Simulation summary

1. anhydrite III (CaSO₄) [P6₂22]: DFT-r2SCAN ε(0) 6.0 [lab value: CaSO4 (anhydrite, Cmcm): static permittivity 6.3]
2. La₂O₂(SO₄) [C2/c]: DFT-r2SCAN ε(0) 14.6
3. Rb₂PbF₆ [P-3m1]: r²SCAN+rVV10 ε(0) 6.5
4. HoCuSnCl₆ [R3]: DFT-r2SCAN ε(0) 12.5